Computed values

threefold-coordinated Si atom with one dangling bond and three C neighbours, near the interface between SiO2 and 4H-SiC(1-100), 0.2 Å into the 4H-SiC from interface 1, total charge 0, reaction: Si• + H2 → Si-H + H / HSE (remark: one path at one site in one model; the end was held apart, and is no minimum; this method missed its lab check) / final-state energy relative to the isolated neutral dangling bond and gas-phase H2: 0.99 eV